DFT results

[PET-OMAD-S+D3(BJ) (machine-learned potential)] Te-I, +1.5% shear, axes [1-100] and [0001] (remark: doubtful: it relaxed to a cell whose proportions differ from the given one's by over 8%): energy relative to the unstrained cell = 0.538 meV/atom, shear stress = 0.366 GPa
[PBEsol] Ge2Bi3SbTe8, freestanding sheet, -3% equibiaxial in-plane strain: energy relative to the unstrained cell = 14.78 meV/atom, mean in-plane stress, positive in tension = -3.606 N/m
[PBE] rhombohedral TiNbCSi (R3m) (remark: doubtful: it includes the strain energy of another functional's geometry): energy of formation = -0.60 eV per atom
[rev-vdW-DF2] Sb2Se2Te, sheet, +3% biaxial strain in its plane: energy relative to the unstrained cell = 13.77 meV/atom, mean in-plane stress, positive in tension = 2.311 N/m
[PBEsol] orthorhombic MnFePtNi (Pmmm), [001] axis strained uniaxially by +3%: lattice constant a = 3.602 Å, lattice constant b = 3.623 Å, lattice constant c = 3.791 Å, density = 12.24 g/cm³, mean distance to the nearest neighbour = 2.554 Å, shortest distance from Pt to its first shell of neighbours = 2.554 Å
[PBEsol] orthorhombic Si2GeO6 (C222): lattice constant a = 5.143 Å, lattice constant b = 9.045 Å, lattice constant c = 5.667 Å, density = 2.832 g/cm³, mean distance to the nearest neighbour = 1.630 Å, shortest distance from O to its first shell of neighbours = 1.615 Å
[PET-MAD-S 1.6+D3(BJ) (machine-learned potential)] rhombohedral Y2Sc3Al2N7 (R3m), -0.5% biaxial strain parallel to (0001): energy relative to the unstrained cell = 0.806 meV/atom, mean in-plane stress, positive in tension = -2.378 GPa
[PBEsol] TiTaSi2 (P-6m2) (remark: without LO-TO splitting): top optical phonon = 416 cm⁻¹
[LDA] A-type Y2O3, +3% shear, axes [11-20] and [0001]: energy relative to the unstrained cell = 3.526 meV/atom, shear stress = 2.929 GPa
[WC] C14 Laves phase TiCr2: density of states within about 0.4 eV of the Fermi level = 0.762 states/eV per atom
[r²SCAN] NiSi (Pmmn): density of states within about 0.2 eV of the Fermi level = 0.275 states/eV per atom, mean Fermi velocity = 6.141 10⁵ m/s
[PBEsol] MnFe2Co2Ni7 (Amm2), -2.4% biaxial strain in the (001) plane: volume = 10.3 Å³ per atom
[PET-OMAD-S (machine-learned potential)] Cs2Mg5Sn3 (I4/mmm): bulk modulus = 21 GPa
[PET-OMat-S (machine-learned potential)] monoclinic YInN2 (Cm): energy of formation = -0.77 eV per atom
[GFN1-xTB (tight binding)] tetragonal Ge3Si (P-4m2), +4.5% shear, axes [100] and [001] (remark: doubtful: the gap is so narrow that the bands may be crossed or inverted): calculated smallest direct gap = 0.246 eV
[GFN1-xTB (tight binding)] hexagonal WMoS4 (P-6m2), -1% biaxial strain parallel to (0001) (remark: doubtful: it relaxed to a cell whose proportions differ from the given one's by over 8%): volume = 17.0 Å³ per atom
[PBE] cubic MgIr2O4 (Fd-3m): bulk modulus = 173 GPa
[r²SCAN] TlVOF3 (P21): net moment = 0.17 μB per atom
[r²SCAN] orthorhombic TaTi3Si8 (Pmm2) (remark: doubtful: it includes the strain energy of another functional's geometry): energy of formation = -0.47 eV per atom
[PBE] monoclinic Li3VGa2As3 (C2/c): volume = 19.0 Å³ per atom
[PBE+U] monoclinic LiMnNiF6 (C2/c): net moment = 0.67 μB per atom
[r²SCAN] NaLaTi2O6 (P4/mmm), +1% biaxial strain in the (110) plane: strain normal to the (110) plane = -0.729 %
[SevenNet-0 (machine-learned potential)] orthorhombic Ir3Co5 (Fmm2), -2.4% biaxial strain parallel to (100): energy relative to the unstrained cell = 12.61 meV/atom, mean in-plane stress, positive in tension = -6.851 GPa
[PBEsol] CrN (P63/mmc): energy of formation = -0.73 eV per atom [experimental value: CrN (Fm-3m): formation enthalpy -29.8 kcal/mol (298 K)]